Calculated properties

In2GaAl3N6 (space group P31m), -2.4% uniaxial strain along [0001] / RPBE / calculated E_gap 1.76 eV
ideal beta-cristobalite GeO₂ / PBE / Voigt–Reuss–Hill shear modulus 31.40 GPa / E_VRH 85.93 GPa / elastic stiffness constant C11 130.4 GPa / elastic stiffness constant C12 98.10 GPa / elastic stiffness constant C44 48.85 GPa; vs observed: GeO2 (amorphous): Young's modulus 43 GPa; GeO2 (amorphous, vitreous): shear modulus 18.1 GPa (298 K)